First-principles data

Task: estimate the PET-MAD-S 1.6 (machine-learned potential) result for the (0001) surface of β-Si3N4 in P63/m (7.3 Å film).
Answer: γ<sub>surf</sub> 3.00 J m⁻²
Experiment gives Si3N4 (phase not stated) a mean surface energy of 1.8 J/m² (clean powder surface).

Task: estimate the revPBE result for FeNiO<sub>2</sub> in P4/mmm, tetragonal (remark: doubtful).
Answer: average DOS within approximately ±0.4 eV of the Fermi level 1.057 states/eV per atom and degree of spin polarisation around E<sub>F</sub> -40.29 %

Q: What does GGA-PBEsol give for the (110) surface of EuO in Fm-3m (8.8 Å film)?
A: The ⟨d<sub>NN</sub>⟩ is 2.379 Å, the film thickness (nucleus to nucleus) is 7.066 Å and the minimum distance between any two atoms is 2.287 Å.

Q: What does GGA-PBEsol give for a neutral iridium-on-silicon antisite (IrSi) in iridium monosilicide (IrSi) in P2<sub>1</sub>3, cubic (32-site supercell)?
A: The mean outward relaxation of the nearest neighbours around the defect is 0.035 Å and the maximum host-atom displacement is 0.190 Å.

Task: estimate the r2SCAN meta-GGA result for Er substituting for Al (site 1 of 3) in Al6P2NAs3 in P31m (1 in 18).
Answer: substitution energy E<sub>sub</sub> -0.88 eV

Task: estimate the SevenNet-0 (machine-learned potential) result for sodium substituting for zirconium (NaZr) in ordered Zr<sub>0.25</sub>Ti<sub>0.75</sub>Si in Pm, monoclinic ((100) biaxial strain ε<sub>∥</sub> = -2.4% (ordered-cell indexing), 1 of 4 sublattice sites).
Answer: substitution energy E<sub>sub</sub> 3.10 eV

Task: estimate the GGA-PBEsol result for cadmium substituting for aluminum (CdAl) (site 1 of 2) in ordered Sc<sub>0.5</sub>Al<sub>0.5</sub>N in P-3m1, trigonal (substituted fraction x = 1/12).
Answer: substitution energy E<sub>sub</sub> 5.70 eV

Q: What does optB88-vdW give for a (11-20)-oriented B<sub>2</sub>NP surface in R3m, rhombohedral (thickness t = 4.3 Å) (remark: doubtful: it includes the strain energy of another functional's geometry)?
A: The γ<sub>surf</sub> is 1.11 J m⁻².

Task: estimate the PW91 result for a (11-20)-oriented ordered Cd<sub>0.5</sub>Zn<sub>0.5</sub>Te surface in R3m, rhombohedral (thickness t = 6.8 Å).
Answer: CBM depth below vacuum 3.74 eV

Task: estimate the GGA-PBEsol result for ordered Hf<sub>0.5</sub>Zr<sub>0.5</sub>SSe in C2, monoclinic.
Answer: electron effective mass 1.05 m_0

Q: What does r2SCAN meta-GGA give for the (0001) face of tripotassium phosphide (K<sub>3</sub>P) in P6<sub>3</sub>/mmc, hexagonal (thickness t = 19.4 Å)?
A: The CBM depth below vacuum is 1.41 eV.

Task: estimate the GGA-PBEsol result for a (001) film of TaW2 (about 14 Å thick ({110} on the underlying cubic axes)).
Answer: electron work function 4.89 eV